When the Si-Si bond-cleavage reaction of SiF$_3$-SiH$_2$PH$_2$ with OH⁻ in aqueous medium (P-doped Si cluster model) (with 3 extra explicit water molecules and 1 M etchant, via an associative route) is calculated with ωB97M-V/C-PCM//B3LYP-D4 (remark: this method missed its lab check; the change with temperature is unreliable), the log10 of the Eyring rate constant per bond (s⁻¹) at 80 °C and 1 M etchant is 3.4.
When the reaction B-O + HBr → B-Br + H-O of one molecule with one B-O bond in BPSG oxide with atomic ratios B/Si = 3/14 and P/Si = 2/14 (simulation cell Si$_{28}$B$_6$P$_4$O$_{75}$) (for one 1.35 Å bond taken as typical, with O (linking 1 B and 1 Si at 142°) displaced from the attacked B (3-fold coordinated by O)) is calculated with rev-vdW-DF2 on r2SCAN+rVV10 geometries (remark: the same calculation in r2SCAN+rVV10 missed its lab check on reaction energies; the glass is a bond-switching model), the energy of the product minus that of the free molecule plus the empty glass is 0.80 eV.
We ran ωB97M-V/SMD//B3LYP-D4 on the scission of the Si-N bond of SiF$_3$-N(SiH$_3$)$_2$ (a Si3N4 model cluster) by OH⁻ in aqueous solution (etchant 1 mol dm⁻³, 1 additional explicit solvent water, associative mechanism) (remark: this method missed its lab check; no saddle was found, so a constrained structure stands in for it; with so few waters the separated reactants lie too high, so the etchant seems too reactive) and found that its relative Gibbs energy of TS1 (Si-O bond forming and H transfer, 25 °C, separated reactants taken as zero) is 28.4 kJ mol⁻¹.
When the $\mathrm{Hf_{La}}$ defect in hexagonal La$_2$O$_3$ (spin state with total moment 1 μB for defect charge 0 and 0 μB for defect charge -1, metastable form of the defect at charge 0) is calculated with HISS + one-dimensional multiphonon theory with HSE06 coupling (remark: one charge is never the lowest (negative U); such values missed their lab check badly, and real capture can be far faster), the electron-capture cross section of the 0 charge state at 300 K, direct multiphonon process is 9.3e-15 cm².
We ran r2SCAN on HSE06 geometries on the $\mathrm{Ti_{Si}}$-$\mathrm{Cl_{C}}$ associate in 4H-SiC (4H polytype, charge 0, spin 1/2, on the quasi-cubic site of C and the quasi-cubic site of Si, about Cs symmetry, nucleus: Si with 4 C at 1.83 to 1.90 Å, 3.23 Å from the atom with the most spin, mean of 2 alike) (remark: the ground state is unsure) and found that its local spin population from Voronoi analysis is 0.007 electrons.
When the reaction Ti(CH3)Cl3* → TiCl3* + CH3* on Si-terminated C54-TiSi2(111) precovered with 8.8 CH3 per nm² (slab cell with a surface area of 1.36 nm²) is calculated with harmonic transition-state theory on optB88-vdW//rev-vdW-DF2 (remark: the same calculation in rev-vdW-DF2 missed its lab check on clean surfaces' barriers; the surface itself rearranges; an adsorbed state may be short-lived; it may split as it lands; the layer rearranges into a higher form than its reference, and a lower one may exist; may include a further rebuilding of the surface; only an estimate, as no saddle converged; may be too fast, as any rise to the separated fragments isn't counted), the log10 of the forward rate constant in s⁻¹ at 200 °C is -15.1, the log10 of the forward rate constant in s⁻¹ at 300 °C is -10.6 and the log10 of the forward rate constant in s⁻¹ at 400 °C is -7.4.
When Ge on Al's site next to Zn on Al's site in α-Al2O3 [R-3c] (in its lowest form at each charge) is calculated with DD-r2SCAN (remark: not checked against measurements), the relaxation volume in charge state 0 is 5.9 Å3, the slope of the defect formation energy versus biaxial strain in the (001) plane (tensile positive) for charge state 0 is -179 meV/% and the dE_f/dε (uniaxial stress ∥ [100], tensile ε > 0, q = 0) is -63 meV/%.
When a V_O–N pair near the monoclinic HfO$_2$(001)/amorphous SiO$_2$ heterointerface (interface 1, 5.9 Å deep in the monoclinic HfO$_2$) is calculated with DFT (r2SCAN) (remark: one site in one model; one charge is only metastable; a nearby site is lower; a lower state of another sort isn't counted; the same calculation in HSE06 missed its lab check), the height of the +5/+4 charge-state transition level above the valence band maximum of monoclinic HfO$_2$ is -0.22 eV.